{"compound": "Mo1 P3 Ta1 W1", "space_group": "No. 156", "method": "DFT-PBE", "remark": "doubtful: it includes the strain energy of another functional's geometry", "heat of formation [eV per atom]": -0.65}
{"compound": "Bi1 Nb6 Sb1", "space_group": "No. 200", "method": "PET-OMAD-S (machine-learned potential)", "heat of formation [eV per atom]": -0.18}